CdCl2 (space group R-3m, no. 166)
functional: PBE+D3(BJ)
frequency of the lowest Γ-point optical mode (negative values denote imaginary frequencies): 126.6 cm-1
mean electronic dielectric constant ε∞: 3.470
mean long-wavelength refractive index: 1.863
signed birefringence (nε − nω): -0.164
measured: refractive index = 1.714 (at 589 nm, least principal value)

HfNbRu2Mo4 (space group P4/mmm, no. 123)
functional: SevenNet-0 (machine-learned potential)
frequency of the lowest Γ-point optical mode (negative values denote imaginary frequencies): 20.77 cm-1

ordered HgSe0.5Te0.5 (space group P-4m2, no. 115), -4.5% uniaxial strain parallel to [001]
functional: MACE-MPA-0 (machine-learned potential)
frequency of the lowest Γ-point optical mode (negative values denote imaginary frequencies): 19.98 cm-1

Sc3Zn2InO8 (space group Cm, no. 8)
functional: MACE-MPA-0 (machine-learned potential)
frequency of the lowest Γ-point optical mode (negative values denote imaginary frequencies): 82.02 cm-1

InTe (space group P63/mmc)
functional: MACE-MPA-0+D3(BJ) (machine-learned potential)
frequency of the lowest Γ-point optical mode (negative values denote imaginary frequencies): 16.55 cm-1

Sn2GeC (space group Pm)
functional: PET-OMat-S (machine-learned potential)
frequency of the lowest Γ-point optical mode (negative values denote imaginary frequencies): 21.66 cm-1

Al2NP (space group R3m, no. 160)
functional: DFT-PBEsol
frequency of the lowest Γ-point optical mode (negative values denote imaginary frequencies): 147.8 cm-1

HfMoN2 (space group P4/nmm)
functional: MACE-MPA-0 (machine-learned potential)
frequency of the lowest Γ-point optical mode (negative values denote imaginary frequencies): -62.98 cm-1